DFT results

At the DFT (r2SCAN) level, La6RuRh2Pd in No. 146 shows a real part of the dielectric constant at a wavelength of 633 nm of 2.4 and an ε2 at 633 nm of 19.
According to r2SCAN+rVV10, InSe3 in No. 1 has a linear pressure coefficient of Eg of -44.4 meV/GPa, a computed slope of Eg versus the natural logarithm of volume of 0.88 eV, a computed dE_g^dir/d ln V of 0.57 eV and a bulk modulus of 19.8 GPa.
According to DFT (r2SCAN), GdCu2ScO4 in No. 164 has a density-of-states mass of conduction electrons of 2.9 mₑ, a CB effective density of states at 300 K of 1.3e+20 cm⁻³, a ΔE to next CB (same spin) of 0.02 eV, a mh of 3.4 mₑ, a hole density-of-states effective mass of 16 mₑ and an effective density of states at the valence band edge at 300 K of 1.6e+21 cm⁻³.
At the DFT (r2SCAN) level, PtAu2Sn2Ge2 in No. 12 shows a number of 5d electrons per platinum atom in filled states of 9.0, a centre of gravity of the occupied Pt 5d states with respect to the Fermi energy of -4.00 eV, a number of 5d electrons per gold atom in filled states of 9.6, a centre of gravity of the occupied Au 5d states with respect to the Fermi energy of -5.14 eV, a number of 5s electrons per tin atom in filled states of 1.6 and a centre of gravity of the occupied Sn 5s states with respect to the Fermi energy of -7.15 eV.